crystal; symmetry; theory; remark; net magnetic moment μ [Bohr magnetons per atom]
CaP2N4; P21; DFT-r2SCAN; -; 0.00
FeOsO4; P-421m; r2SCAN+U; -; 0.00
Ag2Te; P212121; DFT-PBE; -; 0.00
Sc₆Mg₂H₁₁; P3m1; DFT-r2SCAN; -; 0.00
KBaNbO4; C2/m; DFT-r2SCAN; -; 0.00
CaMoF6; P4/mnc; r2SCAN+U; the magnetic order is undecided; 0.25
Th2Pt5In4; I4/mmm; DFT-r2SCAN; -; 0.00
Mg3Ag; Fm-3m; DFT-r2SCAN; -; 0.00
K2Tl3Mo2I11; C2/m; r2SCAN+rVV10; -; 0.00
CeCr₂Si₂C; P4/mmm; DFT-r2SCAN; -; 0.61
K₂HgFe₂O₅; P2/c; r2SCAN+U; -; 0.00
ZrNiH3; Cmcm; DFT-r2SCAN; -; 0.00
K₂PtS; P3̄m1; DFT-r2SCAN; -; 0.00
Ca₃Ni₃Pt₂O₁₂; C2/m; DFT-r2SCAN; the magnetic order is undecided; 0.00
Tl₂LuYO₄; P3m1; HSE06+D3; -; 0.00
Rb2Cu3O4; R-3m; r2SCAN+rVV10; the magnetic order is undecided; 0.33